Simulation summary

With rev-vdW-DF2, we obtain for the band of the O-C stretch of CH3 bonded to O (mixed with the Si-O stretch of O bonded to Hf and Si; the 3rd highest in wavenumber of 3 such; 2 modes per cell) at the reacting site before the step O-H* + O-Hf(OMe)3* → (O)2Hf(OMe)2* + MeOH (earlier: Hf(OMe)4 monomer binds at O-H and loses OMe as MeOH) on amorphous SiO2 with 4.1 OH per nm² (1.5 nm² cell) (remark: one small patch, and a learned potential made the glass) an average bond length for the stretching mode of 1.432 Å.
With r2SCAN ΔSCF on r2SCAN+rVV10 geometries, we obtain for a surface Hf atom (bonded to 7 O; 2.0 Å below the adsorbate-free surface's top heavy atom) beside reacted HCl (split into Cl (on Hf) and H (on O)) on hydroxylated monoclinic (-111) HfO2 with surface densities of 2.3 × 10¹⁴ cm⁻² terminal OH, 2.3 × 10¹⁴ cm⁻² bridging OH and 2.3 × 10¹⁴ cm⁻² H2O (surface concentration Γ = 0.76 nm⁻²) (remark: its lab check passed, but had no case like this; other products may be lower; less sure for a transition metal in a compound) a Hf 4f7/2 chemical shift referenced to the substrate's own Hf 4f7/2 line of 0.25 eV, a ΔBE_initial(Hf 4f7/2) vs. substrate peak of 0.10 eV and a Hf 4f7/2 core-level shift from the substrate line (final-state part only) of 0.15 eV.
Calculations on the band of the symmetric Si-Cl stretch of Cl bonded to Si (mixed with the Ge-Si stretch of Si bonded to three Cl and Ge; the higher in wavenumber of 2 such; one mode per cell) at the reacting site after the step SiHCl3(g) → SiCl3* + H* (at the two atoms of one dimer (bare Si and bare Ge)) on pristine Si(001)(2×1) (lateral cell size 2.4 nm²) with r2SCAN+rVV10 (remark: the product may have lower forms) yield an average bond length for the stretching mode of 2.051 Å, a longitudinal interatomic force constant (Cartesian IFC) of the bond of 14.2 eV/Å² and a participation of the named motion in the band of 63 %.